Computed values

1. Zn5S2SeTe2 (space group Cm), neutral Se interstitial, 30-atom cell, from the pure elements: PBEsol formation enthalpy 1.88 eV
2. orthorhombic CsHg₂InTe₄ (space group I222, no. 23), neutral Cs vacancy, 32 atoms per supercell, pure elements as reference: optPBE-vdW (remark: doubtful: it includes the strain energy of another functional's geometry) formation enthalpy 3.86 eV
3. tetragonal Sr₂Ca₂SbBiO (space group I4mm, no. 107), (100) facet, thickness t = 4.8 Å: HSE06 ionization energy 3.24 eV
4. Y2Cr2CSi2 (space group C2/m), (100) surface, 12.8 Å film: r²SCAN+rVV10 (remark: doubtful) near-Fermi-level density of states (DOS, window half-width ≈ 0.2 eV) 0.390 states/eV per atom, spin polarization near the Fermi level 23.39 %, maximum site-projected spin moment 3.090 μB
5. hexagonal TaWCN (space group P-6m2, no. 187): HSE06 (remark: doubtful: it includes the strain energy of another functional's geometry) E_f -0.58 eV atom⁻¹
6. trigonal MgYNi₂Si₂ (space group P-3m1, no. 164), (10-10) facet, thickness t = 17.4 Å: r²SCAN+rVV10 near-Fermi-level density of states (DOS, window half-width ≈ 0.2 eV) 0.529 states/eV per atom
7. TiCo6P4 (space group P-6m2), C substituting for P (6-fold site), 1 in 12: vdW-DF2 (remark: doubtful: it includes the strain energy of another functional's geometry) ΔE_sub 1.73 eV
8. tetragonal Co₂NiCu (space group I-4m2, no. 119), (100) facet, thickness t = 3.5 Å: HSE06 near-Fermi-level density of states (DOS, window half-width ≈ 0.2 eV) 0.160 states/eV per atom, spin polarization near the Fermi level 36.85 %, maximum site-projected spin moment 2.122 μB
9. rhombohedral CdSn₃Se₄ (space group R-3m, no. 166), neutral Se vacancy (next to 3 Cd and 3 Sn), 32-atom host supercell: HSEsol computed HOMO-LUMO energy gap ΔEHL 0.054 eV
10. orthorhombic Ti₂Pd₃ (space group Cmcm, no. 63), (110) facet, thickness t = 13.3 Å: HSE06 near-Fermi-level density of states (DOS, window half-width ≈ 0.2 eV) 0.547 states/eV per atom
11. tetragonal NbPt₂ (space group I4/mmm, no. 139), (110) facet, thickness t = 4.8 Å: PBEsol+DMFT largest local d moment surviving at long times in the paramagnet 0.136 μB, largest instantaneous d-electron local moment 1.723 μB, effective mass enhancement 1.081
12. C54-titanium disilicide: r²SCAN+D3(BJ) near-Fermi-level density of states (DOS, window half-width ≈ 0.2 eV) 0.338 states/eV per atom
13. B2 PdAl (space group Pm-3m, no. 221), Nb substitutional on Pd, site fraction 1/16: r²SCAN+SOC near-Fermi-level density of states (DOS, window half-width ≈ 0.4 eV) 0.343 states/eV per atom
14. monoclinic Ta₂W₃S₈Se₂ (space group Cm, no. 8): r²SCAN+D3(BJ) mean interlayer distance 6.208 Å
15. orthorhombic BaTiO₃ (barium titanate) (space group C222₁, no. 20), Ni substitutional on Ti (site 1 of 2), site fraction 1/6: AM05 (remark: doubtful: it includes the strain energy of another functional's geometry) ΔE_sub 8.24 eV
16. hexagonal WO3 (space group P6/mmm), Cu substituting for W, 16.7% Cu: HSE06 (remark: doubtful: a missing or small moment may come from starting with too little spin, or none) computed HOMO-LUMO energy gap ΔEHL 0.000 eV
17. tetragonal Ni₁₂Sn₃Sb (space group P4/mmm, no. 123): PBEsol bulk elastic modulus 192 GPa
18. orthorhombic V₃C (space group Cmcm, no. 63): r2SCAN computed energy band gap 0.00 eV
19. hexagonal Nb₃Te₄ (space group P6₃/m, no. 176), Sc substitutional on Nb, x_Sc = 8.33%: PBEsol near-Fermi-level density of states (DOS, window half-width ≈ 0.4 eV) 0.431 states/eV per atom
20. monoclinic Rh₂Ni₅Al₇ (space group P2/m, no. 10), neutral Ni-on-Al antisite defect (site 4 of 4), 28-atom host supercell: r²SCAN+rVV10 near-Fermi-level density of states (DOS, window half-width ≈ 0.4 eV) 0.493 states/eV per atom
21. monoclinic CaZnTeO₅ (space group C2/c, no. 15), (010) facet, thickness t = 9.2 Å: HISS+SOC (remark: doubtful: it includes the strain energy of another functional's geometry) specific surface energy 1.85 J m⁻²
22. NbCo4Al5 (space group P4/mmm), (110) surface, 6.0 Å film: HSE06 (remark: doubtful: it includes the strain energy of another functional's geometry) specific surface energy 2.44 J m⁻²
23. rhombohedral Mg₂HfSnO₆ (space group R3, no. 146), neutral Sn-on-Hf antisite defect, 40 atoms per supercell, pure elements as reference: r²SCAN+D3(BJ)-ATM formation enthalpy 5.54 eV
24. orthorhombic Co₃Ga₂Ge₂ (space group Immm, no. 71): r2SCAN near-Fermi-level density of states (DOS, window half-width ≈ 0.4 eV) 0.521 states/eV per atom, G_VRH 76.01 GPa, Hill-averaged Young's modulus 197.1 GPa, νH 0.296
25. hexagonal TaW₂MoN₄ (space group P-6m2, no. 187): HSE06 computed energy band gap 0.00 eV
26. Sc₂O₂ClBr, Se substitutional on Br in a sheet, site fraction 1/4: MS-PBEl (remark: doubtful) electron affinity 6.20 eV
27. monoclinic Ba₃Sr₃Sn₂PbGe₃ (space group C2, no. 5): HSE06 (remark: doubtful: it includes the strain energy of another functional's geometry) E_f -0.67 eV atom⁻¹
28. monoclinic Cu₂HgSnSe₃Te (space group Cm, no. 8), neutral Se vacancy (site 2 of 2), 32-atom host supercell: r2SCAN near-Fermi-level density of states (DOS, window half-width ≈ 0.4 eV) 0.130 states/eV per atom
29. Pt5Cu (space group P4/mmm), (110) surface, 7.8 Å film: HSE06 work function φ 5.53 eV
30. C15 NbCo₂ (space group Fd-3m, no. 227), Bi substitutional on Nb, site fraction 1/8: rSCAN (remark: doubtful: it includes the strain energy of another functional's geometry) ΔE_sub 1.59 eV
31. monoclinic Ti₈Al₂CN₃O₂ (space group Cm, no. 8): MACE-MPA-0 (machine-learned potential) bulk elastic modulus 150 GPa
32. InAl4N5 (space group I-4): HSE06 E_f -1.15 eV atom⁻¹